Simulation summary

Compound  System  Method  Remark  E(0/-2) − EV in terms of the 4H-SiC valence band edge [eV]
V_O near the SiO2/4H-SiC interface, polar (0001) and (000-1) faces  0.7 Å into a-SiO2 from interface 2, SiO2/4H-SiC(000-1) (C face)  HISS  one site in one model; one charge is only metastable; the defect moves or rebonds away from this site; the same calculation in HSE06 missed its lab check  4.00